First-principles data

calcium platinum phosphide (CaPtP) (space group P6₃/mmc, #194), (11-20) facet, slab thickness = 8.0 Å / DFT (r2SCAN) / surface energy 1.26 J/m2